First-principles data

| Compound | Symmetry | Theory | Remark | Relative energy E_rel vs. the NiAs-type polymorph [meV/atom] |
|---|---|---|---|---|
| molybdenum mononitride (MoN) | No. 139 | PET-OMAD-S (machine-learned potential) | doubtful: it includes the strain energy of another functional's geometry | 273.9 |
| TcN | F-43m | TPSS | doubtful: it includes the strain energy of another functional's geometry | 120.3 |
| zinc-blende gallium arsenide | - | GFN1-xTB (tight binding) | - | -254.6 |
| zirconium nitride (ZrN) | No. 187 | r²SCAN | doubtful: it includes the strain energy of another functional's geometry | 50.55 |